intralayer W interstitial in freestanding monolayer 2H-WSe2 under 2% biaxial tensile strain
functional: HSE06
remark: the same atoms are lower as another defect; not checked against measurements
binding energy of the free neutral atom to the sheet (positive if bound): 3.37 eV

an adatom of Ru on free-standing monolayer 2H-WS2
functional: r2SCAN+rVV10
remark: not checked against measurements
binding energy of the free neutral atom to the sheet (positive if bound): 2.53 eV